{"compound": "Sr2SCl2", "space_group": "R-3m", "method": "r²SCAN+rVV10", "lattice thermal conductivity along a at 300 K by the Boltzmann equation in r2SCAN [W/(m K)]": 4.71, "lattice thermal conductivity along b at 300 K by the Boltzmann equation in r2SCAN [W/(m K)]": 4.71, "lattice thermal conductivity along c at 300 K by the Boltzmann equation in r2SCAN [W/(m K)]": 0.99, "free path beyond which half of the heat is carried at 300 K by the Boltzmann equation in r2SCAN [nm]": 27.9, "mean lattice thermal conductivity with one isotope of each element at 300 K by the Boltzmann equation in r2SCAN [W/(m K)]": 3.50, "share of the heat-carrying phonons' scattering that is by four-phonon collisions at 300 K by the Boltzmann equation in r2SCAN [%]": 9.5}
{"compound": "Cd2B2O5", "space_group": "P-1, #2", "method": "DFT-r2SCAN", "lattice thermal conductivity along a at 300 K by the Boltzmann equation in r2SCAN [W/(m K)]": 2.77, "lattice thermal conductivity along b at 300 K by the Boltzmann equation in r2SCAN [W/(m K)]": 2.32, "lattice thermal conductivity along c at 300 K by the Boltzmann equation in r2SCAN [W/(m K)]": 2.19, "free path beyond which half of the heat is carried at 300 K by the Boltzmann equation in r2SCAN [nm]": 16.1, "mean lattice thermal conductivity with one isotope of each element at 300 K by the Boltzmann equation in r2SCAN [W/(m K)]": 2.45, "share of the heat-carrying phonons' scattering that is by four-phonon collisions at 300 K by the Boltzmann equation in r2SCAN [%]": 21.0}
{"compound": "MgAlCrS4", "space_group": "Imma, #74", "method": "r²SCAN+rVV10", "remark": "without scattering by spins", "lattice thermal conductivity along a at 300 K by the Boltzmann equation in r2SCAN [W/(m K)]": 13.93, "lattice thermal conductivity along b at 300 K by the Boltzmann equation in r2SCAN [W/(m K)]": 16.75, "lattice thermal conductivity along c at 300 K by the Boltzmann equation in r2SCAN [W/(m K)]": 15.00, "mean lattice thermal conductivity with one isotope of each element at 300 K by the Boltzmann equation in r2SCAN [W/(m K)]": 15.41, "lattice thermal conductivity in its best direction at 300 K by the Boltzmann equation in r2SCAN [W/(m K)]": 16.75}
{"compound": "MgHg2Te3", "space_group": "Cc, #9", "method": "r²SCAN+rVV10", "lattice thermal conductivity along a at 300 K by the Boltzmann equation in r2SCAN [W/(m K)]": 0.43, "lattice thermal conductivity along b at 300 K by the Boltzmann equation in r2SCAN [W/(m K)]": 0.40, "lattice thermal conductivity along c at 300 K by the Boltzmann equation in r2SCAN [W/(m K)]": 0.50, "free path beyond which half of the heat is carried at 300 K by the Boltzmann equation in r2SCAN [nm]": 21.2, "mean lattice thermal conductivity with one isotope of each element at 300 K by the Boltzmann equation in r2SCAN [W/(m K)]": 0.44, "share of the heat-carrying phonons' scattering that is by four-phonon collisions at 300 K by the Boltzmann equation in r2SCAN [%]": 36.0}